Within HSE06 on r2SCAN geometries, an O atom (bonded to 3 In and 1 Zn; 3.12 Å from the defect) at an O vacancy (charge +2; the missing O was bonded to 3 In and 1 Zn; nearest metals In at 2.4 Å, In at 2.4 Å, In at 2.4 Å, Zn at 2.9 Å and In at 3.2 Å) in amorphous In-Ga-Zn oxide (In:Ga:Zn = 3:1:2) (remark: such values missed their lab check; a learned potential made the glass) is found to have a NQCC C_Q for ¹⁷O of 1.79 MHz. the fifth transition state in the aqueous cleavage of the V-O bond of VO(OH)2-OVO(OH)2 (a cluster model of V2O5) by H2O2 (keeping its O-O bond) (3 further explicit waters, etchant at 1 mol/L, a path on which the metal first binds the new group; at this point: V-O breaks) was studied in ωB97M-V/SMD//B3LYP-D4, where its Wiberg bond index of the V–O bond to the leaving group equals 0.06, its IAO net charge q(V) of the central atom equals 1.44 e and its IAO charge on the leaving O equals -0.81 e. wurtzite Al0.75Sc0.25N with Hf on 6.25% of the cation sites and compensating vacancies on 2.08% of the cation sites ((0001) film at -2% biaxial strain, one quasi-random Al32Sc12Hf3N48 cell) was studied in DFT-LDA (remark: the same calculation in r2SCAN+rVV10 missed its lab check), where its k_t² equals 18.1 %. An ordered monolayer of the phosphonic acid C6H7O3P (R-PO(OH)2 → RPO3H* + H*, R = phenyl, H* on a surface anion) on bare (0001) surface of α-Al2O3 (2.56 molecules per nm², 1 per cell) was studied in rev-vdW-DF2 (remark: not checked against measurements; protons moved, so the layer isn't quite the equation's product; includes a rearrangement of the surface), where its reaction energy per molecule relative to the uncoated surface and gas-phase molecules (negative = favorable) equals -4.62 eV and its ΔE_rxn per unit area (vs uncoated surface + gas, negative if exothermic) equals -11.8 eV/nm². the elementary step Rh(CO)4* → Rh(CO)3* + CO* on Rh(111) in the presence of 4.0 preadsorbed CO per nm² (1.01 nm² cell) was studied in harmonic transition-state theory on rev-vdW-DF2 (remark: this method missed its lab check on clean surfaces' barriers; a ligand is bound by another atom than usual), where its log10 of the rate constant of the forward reaction in s⁻¹ at 200 °C equals 11.5, its log10 of the rate constant of the forward reaction in s⁻¹ at 300 °C equals 11.8 and its log10 of the rate constant of the forward reaction in s⁻¹ at 400 °C equals 12.0. Within r2SCAN+rVV10, the band of the symmetric N-H stretch of hydrogen-bonded NH2 bonded to Si (one mode per cell) at the reacting site after the step Mo(CO)6 → Mo(CO)5* + CO on β-Si3N4(0001) covered with NH2 (6.0 nm⁻²) and NH (6.0 nm⁻²) (1.5 nm² cell) (remark: not checked against measurements; the product may have lower forms) is found to have an infrared intensity I_⊥ (per cell, field perpendicular to the surface plane) of 2.1 km/mol. Within CCSD(T)//PBE0-D3(BJ), the gas-phase reaction Ga(NEt2)3 → Ga(NHEt)(NEt2)2 + C2H4 (remark: not checked against measurements) is found to have a heat of reaction at 298 K (ΔH, negative if exothermic) of 71.6 kJ/mol. I2 on α-cristobalite SiO2(101) with 4.9 single silanols per nm² (coverage 0.61 per nm², intact) was studied in ωB97M-V//r2SCAN+rVV10 (remark: the same calculation in r2SCAN+rVV10 missed its lab check), where its binding energy to the surface (negative if bound) equals -0.44 eV. Within harmonic transition-state theory on rev-vdW-DF2, AlH3(N(CH3)3)* → AlH2(N(CH3)3)* + H* on Al/Ir-terminated IrAl(110) (remark: this method missed its lab check on barriers; a bond is so stretched that an adsorbate may be little more than its pieces; it probably has a faster way to split) is found to have a log10 of the reverse rate constant in s⁻¹ at 300 °C, per site at unit coverages of 10.3. Within LAK on r2SCAN geometries, an O atom (bonded to 1 In, 1 Ga and 1 Zn; 2.83 Å from the defect) at interstitial H (charge -1; as H on metal; nearest metals In at 1.7 Å, In at 3.0 Å, Ga at 3.2 Å, In at 3.3 Å and Zn at 3.6 Å) in low-density amorphous structure of InGaZnO4 at 4.75 grams per cubic centimetre (remark: such values missed their lab check; a learned potential made the glass; usually not the lowest form at this charge) is found to have a NQCC C_Q for ¹⁷O of 5.55 MHz. Within HSE06-D3(BJ)//r2SCAN+rVV10, the reaction GeH4 → GeH3* + H* (with the H going to the surface's O) on amorphous HfO2 film surface with an areal OH density of 6.7/nm² (1.19 nm² cell) (remark: not checked against measurements; one patch of a glass that a learned potential made; other bonds change too) is found to have an E(adsorbed products) − E(separated reactants) of 0.20 eV. Within B3LYP-D4/C-PCM with no outer waters, the aqueous species In(C3H6NO2)(H2O)4²⁺ (octahedral, singlet, ligand bound by 1 amine N and 1 carboxyl O; ligand, in any protonation state: L-alaninate) is found to have a largest harmonic wavenumber of 3797 cm⁻¹.